Within PET-OMat-S (machine-learned potential), ordered Si0.5Ge2.5N4 in Pm is found to have a ΔEf of -0.27 eV/atom.
Within LDA+SOC, GeSb2Se4 in R3m (remark: doubtful: it includes the strain energy of another functional's geometry) is found to have a ΔEf of -0.22 eV/atom.
AgO in P42/mmc was studied in SevenNet-l3i5 (machine-learned potential), where its ΔEf equals -0.09 eV/atom. In experiments on Ag2O2 (P21/c), the formation enthalpy is -24.3 kJ/mol (single crystal, 298 K).
Within rVV10, Al2Ga4As3I3 in Cm is found to have a ΔEf of -0.30 eV/atom.
ordered Mg0.75Zn0.25O in Pm-3m was studied in RPBE, where its ΔEf equals -2.27 eV/atom.
A nanosheet of Ge2Bi2Se5 in P-3m1 (1 layer) was studied in rev-vdW-DF2, where its ΔEf equals -0.29 eV/atom.
Within PBE+D4, NaCl-type BaSe (remark: doubtful: it includes the strain energy of another functional's geometry) is found to have a ΔEf of -2.08 eV/atom. In experiments on BaSe (Fm-3m), the formation enthalpy is -89 kcal/mol (298.15 K).
GeSiO4 in C2221 was studied in GGA-PBEsol, where its ΔEf equals -2.28 eV/atom.